First-principles data

When schafarzikite-type NiSb2O4 (ion: O, by: vacancy, directions: 3) is calculated with a learned potential (on structures that it relaxed and DFT didn't) (remark: here with no correction for the supercell's size), the Em(V_O) for 3D percolation (MLIP) is 1.48 eV.
We ran a learned potential (on structures that it relaxed and DFT didn't) on KNiO2 (I-42d, #122) (ion: O, by: vacancy, directions: 3) and found that its Em(V_O) for 3D percolation (MLIP) is 0.62 eV.
When La2NiHfO6 (P21/c, #14) (ion: O, by: vacancy, directions: 3) is calculated with a learned potential (on structures that it relaxed and DFT didn't), the Em(V_O) for 3D percolation (MLIP) is 1.14 eV.
When double perovskite Ba2NiMoO6 (ion: O, by: vacancy, directions: 3) is calculated with a learned potential (on structures that it relaxed and DFT didn't), the Em(V_O) for 3D percolation (MLIP) is 1.40 eV.
We ran a learned potential (on structures that it relaxed and DFT didn't) on cubic BaSnO3 (Pm-3m, #221) (ion: O, by: vacancy, directions: 3) and found that its Em(V_O) for 3D percolation (MLIP) is 0.93 eV.
When BaZnO2 (P3121, #152) (ion: O, by: vacancy, directions: 3) is calculated with a learned potential (on structures that it relaxed and DFT didn't), the Em(V_O) for 3D percolation (MLIP) is 0.88 eV.